Simulation summary

Compound & System & Functional & Remark & net Si growth per cycle at 200 °C [atoms/nm²] & net Ti growth per cycle at 200 °C [atoms/nm²] \\
\hline
thermal ALD of TiSi2 on Si-terminated C54-TiSi2(111) from Ti(CH3)2Cp2, then Si2Cl6, then H2 & doses: 10 Pa for 2 s then 100 Pa for 10 s then 100 Pa for 10 s, with 5 s purges & a mean-field microkinetic model on r2SCAN+rVV10//rev-vdW-DF2 (worse than guessing on published processes) & this model missed its lab check; the model has no sink for the precursor's carbon, so any that stays limits growth; saturation is unsure, as dense layers rebuild the surface; no growth of TiSi2, with solid SiC favoured; that may be false, as this functional puts deposition too far uphill & 0.00 & 0.00 \\